KCd<sub>4</sub>La in F-43m | PET-MAD-S 1.6 (machine-learned potential) | shear modulus (Hill average): 21.38 GPa | Young's modulus (Hill average): 54.46 GPa | elastic constant C11: 70.48 GPa | elastic constant C12: 24.92 GPa | elastic constant C44: 20.49 GPa